{"formula": "CsCaLuF6", "sg": "F-43m", "xc": "r²SCAN", "high-frequency relative permittivity": 2.10}
{"formula": "Ba2PbBi2", "sg": "Immm", "xc": "PBEsol, Reuss's bound at 300 K", "PBEsol Reuss bulk modulus KR at room temperature [GPa]": 32.6}
{"formula": "MnNiAl2", "sg": "P4/mmm", "xc": "GGA-PBEsol", "ρel-ph (T = 300 K, lowest-resistivity direction) [uOhm cm]": 6.56, "average current spin polarisation with electron–phonon scattering alone [%]": 51, "abs(mean current spin polarization), e–ph scattering only [%]": 51, "max. current spin polarization P_max over all directions (e–ph scattering only) [%]": 62}
{"formula": "Zr5Ge3B", "sg": "P63/mcm", "xc": "r2SCAN, Reuss's bound at 300 K", "bulk modulus (Reuss bound) at room temperature calculated with r²SCAN [GPa]": 131.2}